Simulation summary

AsP3Se2Te4 (Cm, no. 8) by r2SCAN+D3(BJ) (remark: doubtful: the cell and its end members may not have kept one structure) => energy relative to the composition-weighted average of Te2As2Se and Te2P2Se in their R-3m forms 3.229 meV/atom